Simulation summary

We ran DFT-r2SCAN on SrCuSn<sub>4</sub> (P2<sub>1</sub>/m, monoclinic) and found that its Sr 4d contribution to N(E<sub>F</sub>) in states per eV per Sr atom is 0.28, its Cu 3d contribution to N(E<sub>F</sub>) in states per eV per Cu atom is 0.098, its Sn 5s contribution to N(E<sub>F</sub>) in states per eV per Sn atom is 0.065 and its Sn 5p contribution to N(E<sub>F</sub>) in states per eV per Sn atom is 0.45. When rhombohedral CoZrF6 (R-3) is calculated with r2SCAN+U, the formation energy per atom is -3.40 eV/atom.